DFT results

| Crystal | Symmetry | Theory | Magnetization M [Bohr magnetons per atom] |
|---|---|---|---|
| monoclinic FeCoLaCaO$_{6}$ | Pc | r2SCAN+U | 0.6 |